Simulation summary

Formula; Case; Functional; Remark; Result
CH2C(CH)O(a) → CH2C(C)O(a) + H(a) on the Ru(10-11) facet; -; r²SCAN+rVV10//rev-vdW-DF2; the same calculation in rev-vdW-DF2 missed its lab check; activation energy from the adsorbed reactant 0.34 eV
the reaction CH3N(CH3)CHCN(CH3)CH3* → CH3N(CH2)CHCN(CH3)CH3* + H* on Co(0001); -; r²SCAN+rVV10//rev-vdW-DF2; the same calculation in rev-vdW-DF2 missed its lab check; activation energy from the adsorbed reactant 0.99 eV
reaction Ir(cyclo[CCH2CH2CHCHCH2CH2CH])(EtCp)* → Ir(EtCp)* + cyclo[CCH2CH2CHCHCH2CH2CH]* on Si-terminated IrSi(011) (axes b < a < c); -; r²SCAN+rVV10//rev-vdW-DF2; "the same calculation in rev-vdW-DF2 missed its lab check; the path may rise further; the barrier may be far too high, as the path may not begin at the reactant's lowest pose; only an estimate, as no saddle converged"; activation energy from the adsorbed reactant 1.79 eV
CCHCHCHCCC(a) → CCCHCHCCC(a) + H(a) on the Mo(110) facet; -; optB88-vdW//rev-vdW-DF2; "the same calculation in rev-vdW-DF2 missed its lab check; the barrier may be far too high, as the path may not begin at the reactant's lowest pose"; activation energy from the adsorbed reactant 0.57 eV
dissociation of adsorbed O2 into 2 adsorbed O atoms on Ir(111) at an EtCp coverage of 1.9 nm⁻²; 1.61 nm² cell; r²SCAN+rVV10//rev-vdW-DF2; the same calculation in rev-vdW-DF2 missed its lab check on clean surfaces' barriers; "activation energy from the adsorbed reactant 0.20 eV; E_a,rev (from separately adsorbed products) 2.75 eV"
NH3(a) → NH2(a) + H(a) on the W(110) facet; -; optB88-vdW//rev-vdW-DF2; the same calculation in rev-vdW-DF2 missed its lab check; "activation energy from the adsorbed reactant 0.92 eV; energy of the activated complex relative to the reactant in the gas phase -0.28 eV"
reaction Ni(tmeda)Cl2* → Ni(CH3N(CH2)CH2CH2N(CH3)CH3)Cl2* + H* on Al/Ni-terminated NiAl(110) precovered with 12.2 Al per nm²; 1.64 nm² cell, tmeda: tetramethylethylenediamine; RPBE//rev-vdW-DF2; "an adsorbed state may be short-lived; it may split as it lands; only an estimate, as no saddle converged; may be bound too weakly, as this method favours another spin"; activation energy from the adsorbed reactant 1.38 eV
dissociation of adsorbed AlH(N(CH3)2) into adsorbed AlH and adsorbed N(CH3)2 on Al-terminated Al3Ta(110); -; rev-vdW-DF2; this method missed its lab check; activation energy from the adsorbed reactant 0.98 eV